| Crystal | Space group | Case | Method | Remark | Result |
|---|---|---|---|---|---|
| Ac2HfN2S2 | I4/mmm, tetragonal | -1.5% [001] uniaxial strain | PBEsol | - | mh* (harmonic average over directions) 0.339 m_e; strain-induced change in total energy 2.567 meV per atom; uniaxial stress (tension positive) -2.804 GPa |
| LiLu2NbO6 | P21/c | - | PBEsol | doubtful | mh* (harmonic average over directions) 2.723 m_e |
| KInCl3 | R3, rhombohedral | - | r²SCAN | - | mh* (harmonic average over directions) 1.425 m_e |
| C7H6BrN3O4S2 | P1, triclinic | - | rVV10 | doubtful: the cell isn't fully relaxed | mh* (harmonic average over directions) 4.248 m_e; G_VRH 9.81 GPa; VRH Young's modulus 25.40 GPa; Poisson's ratio (Voigt–Reuss–Hill average) 0.295 |
| C18H4F4N4S4 | P-1 | - | r2SCAN+rVV10 | - | mh* (harmonic average over directions) 2.385 m_e |
| C4H12Br4FeAs | F-43m, cubic | - | HSE06+D3 | - | mh* (harmonic average over directions) 1.565 m_e; highest spin magnetic moment among all atomic sites 3.949 Bohr magnetons |
| Ba2SrO3 | C2/m, monoclinic | C2-type ordering | PBEsol | doubtful | mh* (harmonic average over directions) 1.021 m_e |
| C14H12O8S4 | P-1 | - | rVV10 | doubtful: the cell isn't fully relaxed | mh* (harmonic average over directions) 2.115 m_e |
| Y4GaAlN6 | C2/m | on the lattice of Y4GaScN6 | PBEsol | - | mh* (harmonic average over directions) 0.428 m_e |
| FrRb2TaTe4 | P-42m, tetragonal | P222-type order, 67% pairs of dissimilar atoms | PBEsol | - | mh* (harmonic average over directions) 0.900 m_e; ΔE relative to the I-42m configuration 6.523 meV per atom |
| Ag2TiWO6 | R3, rhombohedral | - | r²SCAN | - | mh* (harmonic average over directions) 1.989 m_e |
| KHg2PSe4 | I222 | - | r²SCAN | - | mh* (harmonic average over directions) 0.334 m_e |
| CaPtO3 | P6_322, hexagonal | - | r2SCAN+D3(BJ) | doubtful | mh* (harmonic average over directions) 2.340 m_e |
| ScZn2SbO6 | R3, rhombohedral | - | optB88-vdW | doubtful | mh* (harmonic average over directions) 4.342 m_e |
| CsSr2BiO5 | Immm, orthorhombic | - | PBEsol | doubtful | mh* (harmonic average over directions) 1.754 m_e |
| Ca4Al2Ge2AsP | Pm | - | r²SCAN | doubtful: the gap is so narrow that the bands may be inverted | mh* (harmonic average over directions) 0.242 m_e |
| GaAl2As3 | P3m1 | - | MGGAC | - | mh* (harmonic average over directions) 0.320 m_e |
| LiNbO3-type magnesium titanate | R3c, rhombohedral | uniaxially strained by +2.25% along [1-100], zero transverse strain | r2SCAN+rVV10 | - | mh* (harmonic average over directions) 2.081 m_e |
| indium monosulfide | Pnnm, orthorhombic | uniaxially strained by +3% along [100], zero transverse strain | HSE06 | doubtful | mh* (harmonic average over directions) 0.706 m_e |
| carbon dioxide | Pa-3, cubic | - | HLE17 | doubtful | mh* (harmonic average over directions) 6.976 m_e |
| CaTaNO2 | I4/mcm, tetragonal | - | r²SCAN | - | mh* (harmonic average over directions) 0.391 m_e |
| KTaO3 | Pm-3m | +1% biaxial strain in the (110) plane | HSE06 | doubtful | mh* (harmonic average over directions) 1.448 m_e |
| AgNa2VSe4 | I-42m | on the lattice of KNa2VSe4 | r²SCAN | - | mh* (harmonic average over directions) 0.840 m_e |
| ordered MgZnSi0.5Ge0.5O4 | Cm, monoclinic | under 12 GPa | PBEsol | - | mh* (harmonic average over directions) 1.687 m_e |